Simulation summary

Formula  Symmetry  Case  Method  Result
NaLiSrGeS4  I-4  -  PET-OMAD-S (machine-learned potential)  formation energy -1.2 eV per atom
NaSnN  P63mc  (11-20) surface, 5.0 Å film  LDA  theoretical band gap 0.4 eV